Fe2Th (Fd-3m), spins ferromagnetic by GGA-PBEsol -> formation energy -0.06 eV per atom
InCaLiF6 (P-31c) by LDA+U -> calculated smallest direct gap 5.392 eV